Q: What does HSE06 give for Ag2FeCuSb2O8 [P-4] (remark: doubtful: it relaxed to a cell whose proportions differ from the given one's by over 8%)?
A: The formation energy is -0.87 eV per atom.

Q: What does r2SCAN give for monoclinic Tl2RuCl2Br4 [No. 12]?
A: The formation energy is -0.89 eV per atom.

Q: What does LDA give for Ge2BiSbSe6 [Cm] (remark: doubtful: it includes the strain energy of another functional's geometry)?
A: The formation energy is -0.25 eV per atom.

Q: What does RPA@PBEsol give for rhombohedral MgTi2C [No. 160] (remark: doubtful: it includes the strain energy of another functional's geometry)?
A: The formation energy is -0.48 eV per atom.